Calculated properties

AFQMC on cohesion (against r²SCAN) predicts that Ba₂SrWO₆ (Fm-3m, no. 225) has a change in cohesive energy on going from DFT to auxiliary-field QMC of -0.01 eV/atom.